Calculated properties

Na2Zn(SeO4)2·2H2O (space group P-1) / r2SCAN+rVV10 / density: 3.60 g/cm³ / energy above competing phases: -16 meV/atom / cohesive energy: 3.75 eV/atom
O₅TlV₂ (space group Cc, #9) / r2SCAN / largest atomic moment: 0.62 μB / magnetisation: 0.00 T / lead of parallel spins over the best other order: -6 meV per magnetic atom
KMnO₂ (space group Cmcm, #63) / r2SCAN+rVV10 / formation energy: -1.98 eV per atom
ordered TlBr₀.₅Cl₀.₅ (space group Fm-3m, #225) / HSE06 / calculated band gap: 2.64 eV